We ran r²SCAN on samarium chromate(V) [I4$_1$/amd, #141] and found that its mass per unit volume is 5.32 g cm⁻³, its energy above the convex hull of competing phases is -18 meV per atom and its DOS at the Fermi level is 0.22 per eV per atom.

We ran r²SCAN on a Si$_3$Ti$_2$(111) slab [Fmmm, #69] and found that its work function φ is 4.28 eV.

We ran a calculation of effective masses (r2SCAN on HSE06's structure, without spin-orbit coupling) on scheelite-type hafnium germanate and found that its energy of the lowest opposite-spin conduction state above the conduction band minimum is 0.00 eV, its interband spacing to the next-higher band at the electron band edge is 0.77 eV, its minimum energy spacing between the highest and second-highest valence bands near the band edge is 0.00 eV, its hole effective mass in the lightest direction is 2.28 mₑ, its largest principal effective mass of holes is 29.45 mₑ and its splitting between the spin-up and spin-down valence band maxima is 0.00 eV.

We ran r²SCAN on a HoMn$_6$Sn$_6$(0001) slab [P6/mmm, #191] and found that its surface energy σ is 0.83 J/m^2.

When a Cu$_4$Si$_2$Zr$_3$(21$\bar{3}$0) slab [P$\bar{6}$2m, #189] is calculated with r²SCAN, the surface energy σ is 2.10 J/m^2.

We ran r²SCAN on α-Bi$_2$O$_5$Se [Aem2, #39] and found that its mass per unit volume is 7.40 g cm⁻³, its energy above the convex hull of competing phases is -52 meV per atom and its atomization energy per atom is 3.86 eV/atom.

When Fe$_8$In$_2$Si [C2/m, #12] is calculated with r²SCAN, the rigidity modulus is 50 GPa and the Young's modulus is 134 GPa.

When AlFe$_8$ [I4/mmm, #139] is calculated with r²SCAN, the atomic volume is 11.9 Å^3/atom.

When In$_2$MgN$_2$ [R$\bar{3}$m, #166] is calculated with Boltzmann equation in r2SCAN, the Wigner coherence term as a fraction of the total lattice thermal conductivity at 300 K (r2SCAN, Boltzmann transport) is 1.69 %, the κ$_{ph}$ anisotropy ratio (max/min, 300 K, r2SCAN-BTE) is 1.07, the worst-direction phonon thermal conductivity k$_{ph}$ at 300 K (Boltzmann transport, r2SCAN) is 9.25 W m⁻¹ K⁻¹, the mean relative phonon linewidth at 300 K (r2SCAN) is 2.8 % and the r²SCAN-calculated mean κ$_{ph}$ at 300 K is 9.68 W m⁻¹ K⁻¹.

When the (311) surface of sulvanite-type Cu3VTe4 [P-43m] is calculated with r2SCAN+rVV10 (remark: may be polar), the surface energy σ is 0.69 J/m^2.

When GeS$_3$Tl$_2$ [P$\bar{1}$, #2] (temperature: 600, carriers: holes, doping: 19) is calculated with r²SCAN, the p-type power factor anisotropy at 600 K (AMSET, best-axis peak over worst-axis value at the same doping) is 7.6, the figure of merit zT at 600 K and optimal hole doping, using an assumed value of κ$_l$ is 0.23, the hole deformation potential Ξ$_h$ is 1.8 eV, the electronic relative permittivity ε$_{el}$ provided to AMSET is 6.3 and the static dielectric constant used in AMSET is 20.4.

When Mn2V3O8 [C2/m] is calculated with r2SCAN+rVV10, the largest local moment is 4.00 μ_B, the saturation magnetization is 0.00 T and the min(E$_{non}$-FM) − E$_{FM}$ is -6 meV per magnetic atom.

We ran r2SCAN, with independent particles on SrNiO3 [Pm-3m] and found that its extinction coefficient κ of the film at a wavelength of 193 nm is 0.34 and its film refractive index at 193 nm is 1.21.

When PSbSnZn [Cc, #9] (temperature: 300, mass of: Sn, mass: 28.1) is calculated with Boltzmann equation in r2SCAN, with Sn's mass set to 28.1, the share of κ$_{lat}$ due to interband phonon tunnelling at 300 K (r2SCAN, Boltzmann equation, mass substitution on one element) is 0.57 %, the 4-phonon to total scattering rate ratio τ$_{4ph}$⁻¹/τ$_{tot}$⁻¹ for heat-carrying modes with one element's mass rescaled (phonon BTE, r2SCAN, 300 K) is 8.7 %, the Λ$_{50}$ at 300 K (phonon BTE, r2SCAN, mass of one element changed) is 289.2 nm, the r2SCAN phonon thermal conductivity in the a direction at 300 K from Boltzmann transport theory with one element's mass artificially altered is 12.78 W m⁻¹ K⁻¹, the b-axis lattice thermal conductivity at 300 K (BTE, r2SCAN) with the atomic mass of one element changed is 11.43 W m⁻¹ K⁻¹ and the c-axis lattice thermal conductivity at 300 K from the Boltzmann transport equation in r2SCAN with the atomic mass of one element altered is 12.97 W m⁻¹ K⁻¹.

We ran DD-r2SCANH with spin-orbit coupling on In$_3$Ru [P4$_2$/mnm, #136] and found that its E$_g$^dir − E$_g$ (DD-r2SCANH) is 0.43 eV.

When Mg$_2$Pd$_5$Sn [Pbam, #55] is calculated with r²SCAN, the mass per unit volume is 9.19 g cm⁻³, the energy above the convex hull of competing phases is -61 meV per atom, the atomization energy per atom is 4.07 eV/atom and the DOS at the Fermi level is 0.20 per eV per atom.

We ran r2SCAN+rVV10 on CdCu$_2$GeS$_2$Se$_2$ [C2, #5] and found that its enthalpy of formation is -0.46 eV/atom.

We ran HSE06 on titanium oxide sulfate [Pnma, #62] and found that its calculated E$_g$ is 3.77 eV.

When rubidium hexafluoronickelate(IV) [Fm$\bar{3}$m, #225] is calculated with r²SCAN, the BTE-calculated LTC along the a axis at 300 K using r2SCAN is 1.40 W m⁻¹ K⁻¹, the r2SCAN lattice thermal conductivity κ$_L$ in the b direction at 300 K from the phonon Boltzmann equation is 1.40 W m⁻¹ K⁻¹, the lattice contribution to the c-axis thermal conductivity at 300 K from Boltzmann transport theory at the r2SCAN level is 1.40 W m⁻¹ K⁻¹, the cutoff MFP giving half of the total lattice thermal conductivity at 300 K by the BTE with the r2SCAN meta-GGA is 8.3 nm, the isotropic average of the lattice thermal conductivity tensor at 300 K without isotopic disorder (phonon Boltzmann equation, r2SCAN meta-GGA) is 1.40 W m⁻¹ K⁻¹ and the proportion of heat-carrying phonon scattering due to four-phonon interactions in an r2SCAN BTE calculation at 300 K is 28.8 %.

We ran r²SCAN on N$_5$Sc$_8$ [R$\bar{3}$m, #166] and found that its atomic volume is 14.4 Å^3/atom.

When GeMg$_6$O$_8$ [Fm$\bar{3}$m, #225] is calculated with HSE06 (remark: without LO-TO splitting), the highest phonon wavenumber at q = 0 (without LO–TO splitting) is 645 cm-1.

We ran r²SCAN on C14 Laves phase Fe$_2$Nb and found that its largest local moment is 2.60 μ_B, its saturation magnetization is 1.26 T, its magnitude of the spin polarization at the Fermi level is 44 % and its min(E$_{non}$-FM) − E$_{FM}$ is 18 meV per magnetic atom.

When AgInS$_5$Zn$_3$ [P1, #1] is calculated with r²SCAN, the mass per unit volume is 4.48 g cm⁻³, the energy above the convex hull of competing phases is 15 meV per atom and the atomization energy per atom is 3.25 eV/atom.

We ran HSE06 on As$_3$LaZn$_3$ [Pnma, #62] and found that its calculated direct band gap is 0.58 eV.

When Ge$_3$PbTe$_4$ [R3m, #160] is calculated with r2SCAN+rVV10, the K$_0$ is 32 GPa.

We ran r²SCAN on a Cu$_3$Pd$_4$(201) slab [C2/m, #12] and found that its surface energy σ is 1.60 J/m^2.

We ran r2SCAN+rVV10 on Ga$_3$O$_7$P [R3m, #160] and found that its K$_0$ is 177 GPa.

We ran BSE on r2SCAN on AuIn$_3$O$_6$ [P$\bar{1}$, #2] and found that its O K-edge linear dichroism is 4.72 Mb and its energy of the first O K-edge peak below the conduction band minimum (BSE) is 1.1 eV.

We ran PBEsol on GeLa$_4$SbTe$_2$ [P2/m, #10] and found that its mass per unit volume is 6.46 g cm⁻³, its energy above the convex hull of competing phases is 7 meV per atom and its DOS at the Fermi level is 0.31 per eV per atom.

We ran HSE06+D3 on Sb2Te3 [R-3m] and found that its enthalpy of formation is -0.13 eV/atom. Measurements on it find a formation enthalpy of -56.5 kJ/mol (rhombohedral, 298 K).

When La2MgGeO6 [P21/c] is calculated with PBEsol, the mass per unit volume is 6.70 g cm⁻³ and the energy above the convex hull of competing phases is -33 meV per atom.

When β-lithium orthophosphate is calculated with TASK, the calculated difference between the minimum direct gap and the fundamental gap with the TASK functional is 0.10 eV.